DFT results

compound & symmetry & case & expt. & method & result \\
\hline
tantalum pentoxide & Cmmm & neutral oxygen vacancy (site 1 of 3), 28-atom cell & undoped Ta2O5 (phase not stated): band gap 3.9 eV & PBE & computed largest gap near E_F 1.497 eV; computed occupied-unoccupied gap 0.581 eV \\
ordered Ga0.2Al0.8P & Cm & - & - & HSEsol & computed largest gap near E_F 2.172 eV; computed occupied-unoccupied gap 2.172 eV \\
ordered InSe0.5S0.5 & - & free-standing 2D crystal & - & HSE06 & computed largest gap near E_F 2.732 eV; computed occupied-unoccupied gap 2.732 eV \\
LiAgTa2O6 & R3 & neutral tantalum vacancy (site 2 of 2), 40-atom cell & - & HSE06 & computed largest gap near E_F 2.257 eV; computed occupied-unoccupied gap 0.000 eV; total spin moment m_s of the cell 1 μB; maximum site-projected spin moment 0.580 μB \\